Compound, Symmetry, Theory, Result
RbCeMnO4, Imma, r2SCAN+U, atomic volume 16.0 Å³ per atom
Sc3C2, "R-3c, rhombohedral", DFT (r2SCAN), (ρλ)_max (worst transport axis) 36.6 ×10⁻¹⁶ Ω m²; transport spin polarization 33 %
Sc8C3P2, "C2/m, monoclinic", DFT (r2SCAN), g(EF) 0.58 per eV per atom
TlSO3F, Pnma, DFT (r2SCAN), bulk modulus −V(∂P/∂V) 23.0 GPa
AlHf2Ge4, "P-4m2, tetragonal", DFT (r2SCAN), mean Hf Bader volume 14.7 Å³; mean Al Bader volume 10.2 Å³; mean Ge Bader volume 22.7 Å³
Pd2CaSrAs2, "P-3m1, trigonal", DFT (r2SCAN), interband part of Im ε(ω) at a photon energy of 0.5 eV 2.1; interband part of Im ε(ω) at a photon energy of 0.75 eV 8.4; interband part of Im ε(ω) at a photon energy of 1 eV 21; interband part of Im ε(ω) at a photon energy of 1.25 eV 4.1; interband part of Im ε(ω) at a photon energy of 1.5 eV 2.0; interband part of Im ε(ω) at a photon energy of 2 eV 9.7
WSrBa2O6, "C2/m, monoclinic", DFT (r2SCAN), elastic stiffness constant C46 -8.3 GPa
Cs2PtAs2S6, P-3, r2SCAN+rVV10 shifted to the HSE06 gap, long-wavelength limit of the optical refractive index n∞ 2.55; optical dielectric constant 6.53; refractive index at 589 nm 2.92; long-wavelength Δn 0.315; Δn at 589 nm 0.540; energy at which direct absorption first reaches 1 per micrometre 2.21 eV